DFT results

r²SCAN+D3(BJ) predicts that tetragonal LaLuAl<sub>2</sub>O<sub>6</sub> (I-42m, tetragonal) (under 3 GPa) has a hole conductivity effective mass (directional harmonic mean) of 1.120 mₑ. MACE-MPA-0 (machine-learned potential) predicts that orthorhombic IrCo<sub>2</sub>NiAl<sub>4</sub> (Pmmm, orthorhombic) (under biaxial strain of -0.75% in the (001) plane) has a volume of 12.2 Å3/atom. PBEsol gives trigonal Sc<sub>2</sub>GaN<sub>3</sub> (P-3m1, trigonal) a conduction-band effective mass of 0.38 mₑ. PBEsol predicts that RbBe2BO3F2 (R32) has a conduction-band effective mass of 0.54 mₑ. PBE gives LaMnO3 (Pm-3m) (at 12 GPa) a DOS near E<sub>F</sub> (about ±0.2 eV) of 0.237 states/eV per atom, a spin polarization ratio near the Fermi energy of -27.95 % and a maximum local spin moment of 2.741 μB. As measured, LaMnO3 (orthorhombic, Pnma) at ambient pressure has an ordered moment of 3.7 μB (for Mn, 4.2 K). PBE gives orthorhombic WTi<sub>3</sub>Si<sub>4</sub> (Pmm2, orthorhombic) (under biaxial strain of +0.5% in the (001) plane) a unit cell dimension a of 3.026 angstrom, a b of 8.197 angstrom, a cell parameter along the c axis of 4.837 angstrom, a ρ<sub>calc</sub> of 6.088 g/cm³, an average distance from each atom to its closest neighbor of 2.635 angstrom and a smallest first-neighbour distance of titanium of 2.627 angstrom. SevenNet-0 (machine-learned potential) predicts that tetragonal NbZrO<sub>4</sub> (P-4m2, tetragonal) has a volume of 11.4 Å3/atom. GFN1-xTB (tight binding) predicts that rhombohedral ordered CoGe<sub>0.25</sub>Si<sub>0.75</sub> (R3, rhombohedral) (under 8 GPa) has a volume of 11.2 Å3/atom. rSCAN gives monoclinic ordered Hf<sub>0.5</sub>Zr<sub>0.25</sub>Ti<sub>0.25</sub>N (Cm, monoclinic) a DOS near E<sub>F</sub> (about ±0.2 eV) of 0.356 states/eV per atom. PBE+D3(BJ) gives In2Ga2SSe3 (P3m1) (+2.4% biaxial strain in the (0001) plane) a calculated bandgap energy of 0.26 eV. PBEsol predicts that rhombohedral ordered Ge<sub>0.75</sub>Si<sub>0.25</sub> (R-3m, rhombohedral) (under biaxial strain of +2% in the (0001) plane) has a unit cell dimension a of 4.045 angstrom, a cell parameter along the c axis of 38.52 angstrom, a ρ<sub>calc</sub> of 4.491 g/cm³, an average distance from each atom to its closest neighbor of 2.432 angstrom, a smallest first-neighbour distance of germanium of 2.408 angstrom and a first-shell Ge bond distance (max.) of 2.470 angstrom. GW (G₀W₀@PBEsol) predicts that O3-LiCoO2 (+4.5% [0001] uniaxial strain) has a calculated bandgap energy of 1.84 eV.